Calculated properties

Calculations on HfSnPtS6 (P3m1) (on the lattice of HfSnPtSe6) with rev-vdW-DF2 yield a direction-averaged hole mass m_h (harmonic mean) of 1.948 m₀.
Calculations on C7H8O2Te (P-1) (2 GPa) with rVV10 (remark: doubtful: two programs disagree under rVV10) yield a direction-averaged hole mass m_h (harmonic mean) of 1.814 m₀.
Calculations on C4H6N4O3Se2 (P-1) with r²SCAN+D3(BJ) (remark: doubtful) yield a direction-averaged hole mass m_h (harmonic mean) of 5.956 m₀.
With MN15-L, we obtain for LiBaSrO6At (F-43m) (remark: doubtful) a direction-averaged hole mass m_h (harmonic mean) of 1.276 m₀.
Calculations on NaBr (sodium bromide) (P63/mmc) (3 GPa) with GLLB-SC yield a direction-averaged hole mass m_h (harmonic mean) of 1.114 m₀.
With DFT-LDA, we obtain for Na2ScBiSe2S2 (P2/m) a direction-averaged hole mass m_h (harmonic mean) of 0.407 m₀.
With mTASK, we obtain for NaHg2AlS4 (sodium mercury aluminum sulfide) (I-42m) a direction-averaged hole mass m_h (harmonic mean) of 0.711 m₀.
With SOGGA, we obtain for C3Br6 (P-1) (remark: doubtful) a direction-averaged hole mass m_h (harmonic mean) of 2.298 m₀.
With r2SCAN meta-GGA, we obtain for CuAgP2O4 (P1) (remark: doubtful) a direction-averaged hole mass m_h (harmonic mean) of 3.107 m₀.
With rev-vdW-DF2, we obtain for Sn3Cl4Br2 (P-3m1) a direction-averaged hole mass m_h (harmonic mean) of 1.676 m₀.
Calculations on W2Mo2Se3Te5 (Cm) (2 GPa) with rev-vdW-DF2 yield a direction-averaged hole mass m_h (harmonic mean) of 1.277 m₀.
With r2SCAN meta-GGA, we obtain for Li2HgGeS2Se2 (Fmm2) (+1% equibiaxial strain in (001)) (remark: doubtful) a direction-averaged hole mass m_h (harmonic mean) of 0.591 m₀.
Calculations on Cd3Be5Se4Te4 (R3m) with r2SCAN meta-GGA yield a direction-averaged hole mass m_h (harmonic mean) of 0.411 m₀.
Calculations on In2Ga3Al2P7 (indium gallium aluminum phosphide) (R3m) (+1.5% [1-100] uniaxial strain) with DFT (PBEsol) yield a direction-averaged hole mass m_h (harmonic mean) of 0.271 m₀, a strain energy of 1.679 meV atom⁻¹ and an applied uniaxial stress (σ > 0 for tension) of 1.705 GPa.
With HLE16, we obtain for Cs2TlCl5 (I4mm) (-0.75% uniaxial strain along [110]) a direction-averaged hole mass m_h (harmonic mean) of 3.536 m₀.
Calculations on ordered AlAs0.375Sb0.625 (R3m) with OFR2 yield a direction-averaged hole mass m_h (harmonic mean) of 0.243 m₀.
With HLE17, we obtain for Al2Ga3N3As2 (C2) (+3% equibiaxial strain in (001)) a direction-averaged hole mass m_h (harmonic mean) of 0.336 m₀.
With rVV10, we obtain for C4Se6 (P21/c) a direction-averaged hole mass m_h (harmonic mean) of 1.194 m₀.
With PBEsol+D3, we obtain for Mg2CdZnTe4 (magnesium cadmium zinc telluride) (C2) a direction-averaged hole mass m_h (harmonic mean) of 0.346 m₀ and an energy relative to the ordered P-4m2 structure of -3.340 meV atom⁻¹.
With r²SCAN+D3(BJ), we obtain for C2H6Mg (P21/c) (remark: doubtful) a direction-averaged hole mass m_h (harmonic mean) of 2.542 m₀.
With DFT (PBEsol), we obtain for K2Mn2STeSe (Cm) (remark: doubtful: the gap is so narrow that the bands may be inverted) a direction-averaged hole mass m_h (harmonic mean) of 0.435 m₀.
With DFT (PBEsol), we obtain for Pb3SeTe2 (P-3m1) (remark: doubtful) a direction-averaged hole mass m_h (harmonic mean) of 0.117 m₀.
Calculations on HfGeN2O (Cc) (-1.5% equibiaxial strain in (001)) with DFT (PBEsol) yield a direction-averaged hole mass m_h (harmonic mean) of 2.418 m₀, a strain energy of 4.105 meV atom⁻¹ and an average in-plane stress (tensile positive) of -2.398 GPa.
Calculations on C8H6I4 (P-1) (at 1.5 GPa) with r²SCAN+D3(BJ) yield a direction-averaged hole mass m_h (harmonic mean) of 0.954 m₀.